VCuSb in P4/nmm / DFT (r2SCAN) / n(Sb 5p) per atom summed over filled states: 3.8 / antimony 5p band centre (filled states only, Fermi level at zero): -3.59 eV
Zr2Ni2Rh intermetallic in P4/mbm / DFT (r2SCAN) / position of the reflectivity dip: 500 nm / reflectivity at the dip wavelength: 49 %
Ca5Au6Zn intermetallic in Immm / DFT (r2SCAN) / small-sphere absorption in water over the 400–700 nm range: 31 μm²/μm³ / small-sphere absorption in water over the 700–1350 nm range: 5.3 μm²/μm³
rubidium bismuth zinc sulfide (RbBiZnS3) in P2_1/m / r2SCAN with spin–orbit coupling / energy separation of the spin-split valence bands: 0.00 meV / valence-band spin-splitting strength αv: 0.00 eV Å / magnitude of the conduction-band spin splitting: 0.00 meV / conduction band spin splitting parameter αc: 0.00 eV Å